- reaction HCOOH* → HCO* + OH* on Ru(0001) precovered with 1.3 dmpd per nm², 1.59 nm² cell, dmpd: 2,4-dimethylpentadienyl: r²SCAN+rVV10//rev-vdW-DF2 (remark: the same calculation in rev-vdW-DF2 missed its lab check on clean surfaces' barriers; an adsorbed state may be short-lived) reverse activation barrier from the separately adsorbed products 0.76 eV